Crystal	Space group	System	Theory	Remark	Result
TiNbO₄	Cm	(001) slab, terminated by a half layer of Ti over O	r2SCAN	-	mean E_surf 1.28 J m⁻²; average of the principal surface stresses (mean of both faces, tension positive) -0.5 N/m
La₂IrO₅	I4/m	(121) slab, terminated by O over O and LaIrO, from the bulk band edges	r2SCAN	-	IP 4.7 eV
CsNaTe	P4/nmm	tellurium vacancy, Δμ at the growth limit of lowest defect ΔHf	r2SCAN+rVV10 with HSE06 band edges	further charges may be stable	defect formation energy at the valence band maximum (q = +2) -2.54 eV; defect formation energy at the valence band maximum (q = +1) -1.51 eV; defect formation energy at the valence band maximum (q = 0) 0.61 eV
tristrontium tungstate	P2₁/c	(001) slab, terminated by O over O and SrW, from the bulk band edges	r2SCAN	-	electron affinity 2.1 eV
Cr(SO₄)F	C2/c	(10-1) slab, terminated by O over CrSO₂F	r2SCAN+U	-	shift of the outer O atoms toward the vacuum, relative to the slab midplane 0.09 angstrom
Rb₂Cd(SeO₃)₂	R-3m	lithium substitutional on cadmium	r2SCAN with HSE06 band edges	further charges may be stable	acceptor level (0/-) above Ev 1.16 eV; acceptor level (0/-) below Ec 4.28 eV
Sr₂CoSi₂O₇	P-42₁m	(100) slab, terminated by O over Sr, from the bulk band edges	r2SCAN+U	-	IP 5.9 eV
Y1.5Zr4.5FeSb2	P-62m	random alloy	r2SCAN+rVV10	The cell didn't keep the structure that is given, since the atoms of one kind of site moved 0.14 Å together, so its values are those of a distorted form	mean abs. μ_spin in Zr spheres 0.08 μ_B; mean abs. μ_spin in Fe spheres 2.11 μ_B
platinum diselenide	Pbca	-	r2SCAN+rVV10	-	exfoliation energy 23.8 meV Å⁻²; E_exfoliation 132 meV/atom; monolayer IP 5.69 eV
Ba₂DySbO₆	Fm-3m	oxygen vacancy	HSE06	further charges may be stable; 4f levels left out	double donor level (2+/+) above Ev 2.62 eV; double donor level (2+/+) below Ec 3.02 eV; donor level (+/0) above Ev 2.63 eV; donor level (+/0) below Ec 3.01 eV
B₂AsP	I-42d	(001) slab, terminated by a half layer of B over AsP	r2SCAN	-	surface formation energy 2.0 J m⁻²
double perovskite Ba₂MgMoO₆	-	-	r2SCAN	-	Mo–O nearest-neighbor distance 1.93 angstrom; Mg–O nearest-neighbor distance 2.12 angstrom; Ba–O nearest-neighbor distance 2.86 angstrom